At the optB88-vdW//r²SCAN+rVV10 level, the reaction [C4H9S]* + SiH2I2 → I* + [C4H9S]SiH2I* at a full inhibitor layer of butanethiol (bound by BuSH → C4H9S* + ½ H2; 6.1 per nm²) on bare Cu(111) slab (1.48 nm² supercell) (remark: not checked against measurements; a higher saddle may lie on the way; an inhibitor lifts off the surface, over an unknown barrier; includes a rearrangement of the surface; the top may be a constrained point on the way into the layer) shows a transition-state energy referenced to the reactants at infinite separation of 1.92 eV. According to r²SCAN+rVV10, the reaction [C2H3O2]* + HfCpCl3 → Cl* + [C2H3O2]Hf(C5H5)Cl2 (HfCpCl3 = trichloro(cyclopentadienyl)hafnium) at a full inhibitor layer of acetic acid (bound by AcOH + OH* → C2H3O2* + H2O; 3.4 per nm²), less one molecule per cell, on a-SiO<sub>2</sub> with a surface OH coverage of 4.1 per nm² (1.45 nm² supercell) (remark: not checked against measurements; an unconfirmed saddle; one patch of a glass that a learned potential made; the slab has a lower form) has a transition-state energy referenced to the reactants at infinite separation of 0.11 eV and an activation energy from the adsorbed state of 1.05 eV. According to r²SCAN+rVV10, the reaction Al-O + HF → Al-F + H-O of one molecule with one Al-O bond in non-crystalline Al<sub>2</sub>SiO<sub>5</sub> (one typical site with d(Al–O) = 1.8 Å, CN(attacked Al) = 4 O, CN(leaving O) = 1 Si + 2 Al, angles at O = 92° and 138° to this bond) (remark: barely checked against measurements; a learned potential made the glass; other bonds change too; probably about 0.2 eV too low, to judge by coupled cluster on molecules; the search is unsure in glasses with a metal) has a transition state energy E<sub>TS</sub> (referenced to the free gas and pristine glass) of 1.09 eV and an E<sub>TS</sub> − E(lowest state of the molecule beside the bond) of 0.47 eV. At the r²SCAN+rVV10 level, the reaction O-H* + HfCl4 → O-HfCl3* + HCl at a full inhibitor layer of butylphosphonic acid (bound by BuPO3H2 + OH* → PC4H10O3* + H2O; 5.4 per nm²), less one molecule per cell, on a-Al<sub>2</sub>O<sub>3</sub> with a surface OH coverage of 7.2 per nm² (1.11 nm² supercell) (remark: not checked against measurements; from a constrained structure, not a true saddle; one patch of a glass that a learned potential made; the products lie above the transition state; the reference layer relaxed to a lower form; the slab has a lower form; the top may be a constrained point on the way into the layer) shows a transition-state energy referenced to the reactants at infinite separation of -0.31 eV and a transition-state destabilization by the inhibitor (positive if raised), inhibited minus uninhibited surface at their respective best sites of 1.38 eV. According to r²SCAN+rVV10, the reaction HfCp(NMe2)3 → Hf(NMe2)3* + C5H5* (HfCp(NMe2)3 = (cyclopentadienyl)tris(dimethylamido)hafnium) on H/Ru(0001) (θ = 1 ML, fcc hollows) (1.01 nm² supercell) (remark: this method missed its lab check on barriers; crowded by its periodic images) has a transition-state energy referenced to the reactants at infinite separation of 0.85 eV. At the r²SCAN+rVV10 level, the reaction Hf(NMe2)4 → C8H23HfN4* + H* (by C-H scission; Hf(NMe2)4 = tetrakis(dimethylamido)hafnium) at a full inhibitor layer of benzotriazole (bound by benzotriazole → C6H5N3*; 2.0 per nm²), less one molecule per cell, on bare W(110) (1.48 nm² cell) (remark: not checked against measurements) shows a transition-state energy referenced to the reactants at infinite separation of -1.99 eV, an activation energy from the adsorbed state of 0.45 eV, a transition-state destabilization by the inhibitor (positive if raised), inhibited minus uninhibited surface at their respective best sites of 1.62 eV and a final-state energy with products adsorbed, relative to reactants at infinite separation of -3.20 eV. At the r²SCAN+rVV10 level, the reaction [C5H7O2]* + TiCl4 → Cl* + [C5H7O2]TiCl3 at a full inhibitor layer of acetylacetone (enol) (bound by Hacac + NH2* → C5H7O2* + NH3; 3.4 per nm²) on NH<sub>2</sub>/NH-terminated amorphous Si<sub>3</sub>N<sub>4</sub> (4.3 NH<sub>2</sub>/nm², 4.3 NH/nm²) (1.16 nm² supercell) (remark: not checked against measurements; a higher saddle may lie on the way; its edge-sharing tetrahedra may be unusually reactive; one patch of a glass that a learned potential made; the slab has a lower form) shows a transition-state energy referenced to the reactants at infinite separation of 2.43 eV and an activation energy from the adsorbed state of 3.51 eV. According to HSE06-D3(BJ)//r²SCAN+rVV10, the reaction MoCl5 → MoCl4* + Cl* at a full inhibitor layer of acetylacetone (enol) (bound by Hacac + OH* → C5H7O2* + H2O; 3.3 per nm²), less one molecule per cell, on a-HfO<sub>2</sub> with a surface OH coverage of 6.7 per nm² (1.19 nm² supercell) (remark: not checked against measurements; one patch of a glass that a learned potential made; the top may be a constrained point on the way into the layer) has a transition-state energy referenced to the reactants at infinite separation of -0.30 eV and a transition-state destabilization by the inhibitor (positive if raised), inhibited minus uninhibited surface at their respective best sites of 2.60 eV. At the PBE0-D3(BJ) on r²SCAN+rVV10 geometries level, the reaction Si-H + HBr → Si-Br + H2 of one molecule with one Si-H bond in hydrogenated amorphous silicon carbonitride (SiCN:H) with 39% H (modelled as Si36N22C28H54) (lowest found in a search over such bonds) (remark: barely checked against measurements; the glass is a bond-switching model; probably about 0.2 eV too low, to judge by coupled cluster on molecules) shows a transition state energy E<sub>TS</sub> (referenced to the free gas and pristine glass) of 0.30 eV. According to r²SCAN+rVV10, the reaction Mo-[C3H7Si]* + MoCl5 → Mo-MoCl4* + [C3H7Si]Cl at a full inhibitor layer of trichloro(propyl)silane (bound by Si(nPr)Cl3 → SiC3H7* + 3 Cl*; 2.0 per nm²) on bare Mo(110) slab (1.54 nm² supercell) (remark: not checked against measurements; a higher saddle may lie on the way; from a constrained structure, not a true saddle) has a transition-state energy referenced to the reactants at infinite separation of -0.89 eV and an activation energy from the adsorbed state of 1.45 eV. At the r²SCAN on r²SCAN+rVV10 geometries level, the reaction Si-C + H2O → Si-OH + H-C of one molecule with one Si-C bond in amorphous silicon oxycarbide with 9% C and no H (modelled as Si42C10O64) (at one 2.05 Å bond picked for a low transition state, with the attacked Si bonded to 2 O and 2 C, and the leaving C to 4 Si at angles of 100°, 101° and 113° to the bond) (remark: barely checked against measurements; the glass is a bond-switching model; probably about 0.2 eV too low, to judge by coupled cluster on molecules) shows a transition state energy E<sub>TS</sub> (referenced to the free gas and pristine glass) of 0.52 eV and an E<sub>TS</sub> − E(lowest state of the molecule beside the bond) of 0.77 eV. At the r²SCAN+rVV10 level, the reaction Si-H + H2O → Si-OH + H2 of one molecule with one Si-H bond in non-crystalline SiCN hydrogenated to 21 at.% H (cell formula Si<sub>46</sub>N<sub>32</sub>C<sub>26</sub>H<sub>28</sub>) (lowest of all such bonds tested) (remark: barely checked against measurements; the glass is a bond-switching model; this glass's gap and easiest reactions may be those of defects; probably about 0.2 eV too low, to judge by coupled cluster on molecules) shows a transition state energy E<sub>TS</sub> (referenced to the free gas and pristine glass) of 0.75 eV.